Within r²SCAN+rVV10, MnP2S8 (P-1) is found to have an elastic constant C$_{11}$ of 94.5 GPa, an elastic constant C$_{12}$ of 10.7 GPa, an elastic constant C$_{13}$ of 12.2 GPa, an elastic constant C$_{22}$ of 30.8 GPa, an elastic constant C$_{23}$ of 21.0 GPa and an elastic constant C$_{33}$ of 49.7 GPa.
Within r²SCAN+U, NiFe$_{3}$V$_{2}$P$_{6}$O$_{24}$ (P1, No. 1) is found to have a mean atoms-in-molecules (AIM) charge on Ni of 1.46 e, a mean atoms-in-molecules (AIM) charge on Fe of 2.04 e, a mean atoms-in-molecules (AIM) charge on V of 2.18 e, a mean atoms-in-molecules (AIM) charge on P of 3.89 e and a mean atoms-in-molecules (AIM) charge on O of -1.47 e.